When BaCaAg₃ (Cmcm) is calculated with r²SCAN, the permittivity at 633 nm (ε1) is -9.0 and the permittivity at 633 nm (ε2) is 9.3.

When Ca₃Au (Pnma) is calculated with r²SCAN, the permittivity at 633 nm (ε1) is -8.8 and the permittivity at 633 nm (ε2) is 7.1.

When BaIn₃Ga (Cmcm) is calculated with r²SCAN, the permittivity at 633 nm (ε1) is 0.20 and the permittivity at 633 nm (ε2) is 26.

We ran r²SCAN on Mg3AgGa12 (P4/mmm) and found that its permittivity at 633 nm (ε1) is -44 and its permittivity at 633 nm (ε2) is 18.

We ran r²SCAN on Ca₂ZnAl₇ (P4̄m2) and found that its permittivity at 633 nm (ε1) is 8.6 and its permittivity at 633 nm (ε2) is 36.

We ran r²SCAN on MgCo₂Al₃ (P4/mmm) and found that its permittivity at 633 nm (ε1) is -3.4 and its permittivity at 633 nm (ε2) is 23.

When YHfPt (Pnma) is calculated with r²SCAN, the permittivity at 633 nm (ε1) is 1.7 and the permittivity at 633 nm (ε2) is 17.

We ran r²SCAN on BaCu₂SbAs (P4/nmm) and found that its permittivity at 633 nm (ε1) is 4.8 and its permittivity at 633 nm (ε2) is 5.4.

We ran r²SCAN on Sc4Ir2Au (R-3m) and found that its permittivity at 633 nm (ε1) is 1.8 and its permittivity at 633 nm (ε2) is 18.

We ran r²SCAN on Sc₂SiSe (R3̄m) and found that its permittivity at 633 nm (ε1) is 2.7 and its permittivity at 633 nm (ε2) is 13.

When HfZrCTe (P6₃mc) is calculated with r²SCAN, the permittivity at 633 nm (ε1) is 0.04 and the permittivity at 633 nm (ε2) is 13.

We ran r²SCAN on Hf₂TiNi₄Ge₄ (Immm) and found that its permittivity at 633 nm (ε1) is 4.8 and its permittivity at 633 nm (ε2) is 22.

When ScCu (Pnma) is calculated with r²SCAN, the permittivity at 633 nm (ε1) is -4.3 and the permittivity at 633 nm (ε2) is 12.

When SrAu₂Ga₅ (Immm) is calculated with r²SCAN, the permittivity at 633 nm (ε1) is -11 and the permittivity at 633 nm (ε2) is 27.

When NdMg2Cu9 (P63/mmc) is calculated with r²SCAN, the permittivity at 633 nm (ε1) is -14 and the permittivity at 633 nm (ε2) is 9.1.

We ran r²SCAN on BaPd₂Ge (R3̄m) and found that its permittivity at 633 nm (ε1) is -0.13 and its permittivity at 633 nm (ε2) is 10.

When Ca2AuTe (Cmcm) is calculated with r2SCAN+rVV10, the permittivity at 633 nm (ε1) is 8.4 and the permittivity at 633 nm (ε2) is 2.7.

When Fe₆Ge₂Si (P6̄2m) is calculated with r²SCAN, the permittivity at 633 nm (ε1) is -4.9 and the permittivity at 633 nm (ε2) is 27.

When Y₂Ir₅InGa₂ (P4/mbm) is calculated with r²SCAN, the permittivity at 633 nm (ε1) is -0.13 and the permittivity at 633 nm (ε2) is 16.

When BaCaPd₂P₂ (P3̄m1) is calculated with r²SCAN, the permittivity at 633 nm (ε1) is -0.28 and the permittivity at 633 nm (ε2) is 6.5.

When BaZn₂F₇ (Cmmm) is calculated with r²SCAN, the permittivity at 633 nm (ε1) is 0.82 and the permittivity at 633 nm (ε2) is 0.78.

We ran r²SCAN on Ca₃AgAu₂ (Cmmm) and found that its permittivity at 633 nm (ε1) is -5.8 and its permittivity at 633 nm (ε2) is 8.0.

When MgNi4Sn (F-43m) is calculated with r²SCAN, the permittivity at 633 nm (ε1) is -8.8 and the permittivity at 633 nm (ε2) is 14.

When CuGa8 (I4/mmm) is calculated with r²SCAN, the permittivity at 633 nm (ε1) is -58 and the permittivity at 633 nm (ε2) is 21.